DFT (r2SCAN) predicts that WRh₄Pt₄ in I4/mmm, tetragonal has a DOS(EF) (with SOC) of 0.94 per eV per atom and a binding energy per atom relative to free atoms (SOC included) of 5.67 eV/atom.

DFT (r2SCAN) predicts that BaAu₃As in I4mm, tetragonal has a DOS(EF) (with SOC) of 0.32 per eV per atom.

DFT (r2SCAN) predicts that Th₅Pb₃ in P6₃/mcm, hexagonal has a DOS(EF) (with SOC) of 0.65 per eV per atom.

DFT (r2SCAN) predicts that Mg2PdAu8 in C2/m has a DOS(EF) (with SOC) of 0.27 per eV per atom.

DFT (r2SCAN) predicts that VRuRhPt in Pmmm, orthorhombic has a DOS(EF) (with SOC) of 0.49 per eV per atom and a binding energy per atom relative to free atoms (SOC included) of 5.69 eV/atom.

r2SCAN+rVV10 predicts that LaMo₆Te₈ in R3̄, rhombohedral has a DOS(EF) (with SOC) of 0.57 per eV per atom.

DFT (r2SCAN) gives Pd2AuBi2 in C2/m a DOS(EF) (with SOC) of 0.44 per eV per atom.

DFT (r2SCAN) gives Sr2Ag3In4Sn in P-4m2 a DOS(EF) (with SOC) of 0.38 per eV per atom.

DFT (r2SCAN) gives HfPdAu2 in Pmmn a DOS(EF) (with SOC) of 0.39 per eV per atom.

DFT (r2SCAN) predicts that SrPtGe₂ in Cmcm, orthorhombic has a DOS(EF) (with SOC) of 0.41 per eV per atom.

DFT (r2SCAN) gives Ti2VSbN in Cmcm a DOS(EF) (with SOC) of 0.55 per eV per atom.

DFT (r2SCAN) gives Sc₃ZrSn₂C₂ in P3m1, trigonal a DOS(EF) (with SOC) of 0.38 per eV per atom.

DFT (r2SCAN) gives Au₄GaSn in C2/m, monoclinic a DOS(EF) (with SOC) of 0.39 per eV per atom.

DFT (r2SCAN) predicts that La2Ag2Sn3 in Cmcm has a DOS(EF) (with SOC) of 0.26 per eV per atom.

DFT (r2SCAN) predicts that Sc₄SiTe₃ in I4/mmm, tetragonal has a DOS(EF) (with SOC) of 0.47 per eV per atom.

DFT (r2SCAN) gives Sc₃Au₂ in P4/mbm, tetragonal a DOS(EF) (with SOC) of 0.91 per eV per atom.

DFT (r2SCAN) predicts that CaPt₃Si₂ in C2/m, monoclinic has a DOS(EF) (with SOC) of 0.35 per eV per atom and a binding energy per atom relative to free atoms (SOC included) of 5.43 eV/atom.

DFT (r2SCAN) predicts that Li6U2ZrN6 in P-31m has a DOS(EF) (with SOC) of 0.39 per eV per atom.

DFT (r2SCAN) gives IrZnGa₂ in Cmcm, orthorhombic a DOS(EF) (with SOC) of 0.33 per eV per atom.

DFT (r2SCAN) gives Ti₆ZnBi in Pm3̄, cubic a DOS(EF) (with SOC) of 1.31 per eV per atom.

DFT (r2SCAN) gives Cr₃PdPt₁₂ in P4/mmm, tetragonal a DOS(EF) (with SOC) of 1.20 per eV per atom.

DFT (r2SCAN) gives CaPtZn in P6₃/mmc, hexagonal a DOS(EF) (with SOC) of 0.38 per eV per atom and a binding energy per atom relative to free atoms (SOC included) of 3.67 eV/atom.

DFT (r2SCAN) predicts that Ca₂ScIr₇P₃ in Cm, monoclinic has a DOS(EF) (with SOC) of 0.55 per eV per atom and a binding energy per atom relative to free atoms (SOC included) of 5.71 eV/atom.

DFT (r2SCAN) gives VPd₉Bi₂ in P4/mmm, tetragonal a DOS(EF) (with SOC) of 0.65 per eV per atom.